First-principles data

| compound | system | functional | remark | decadic logarithm of the uptake rate ratio r(Mo(110))/r(SiO₂) at 150 °C |
|---|---|---|---|---|
| bare Mo(110) versus amorphous SiO2 with 4.1 OH per nm² | initial uptake of tricarbonyl(trimethylenemethane)ruthenium after the inhibitor (dimethylamino)trimethylsilane (100 Pa; a layer with a one-molecule gap in each cell wherever it stays), precursor at 10 Pa | transition-state theory on r2SCAN+rVV10 (no better than guessing on published processes) | this method missed its lab check on sticking probabilities; first steps on ideal surfaces, not a film's selectivity; one patch of a glass that a learned potential made; the reference surface relaxed to a lower form; the slab has a lower form; this approach missed its lab check on selectivity; uptake on Mo(110) may be too high; uptake on SiO2 is rough | 18.1 |